Simulation summary

harmonic transition-state theory on r²SCAN+rVV10//rev-vdW-DF2 predicts that the reaction Rh(MeCp)(chd)* → Rh(cyclo[C(CH2)CHCHCHCH])(chd)* + H* on Rh(111) precovered with 1.3 (MeCp) per nm² (1.57 nm² cell, chd: 1,3-cyclohexadiene) (remark: the same calculation in rev-vdW-DF2 missed its lab check on clean surfaces' barriers; any barrier to entering the layer is left out; the slab's lower magnetic state isn't used; may be too fast, as any rise to the separated fragments isn't counted) has a log10 of the reaction probability per collision from the gas (300 °C, if the layer doesn't block it) of 0.0.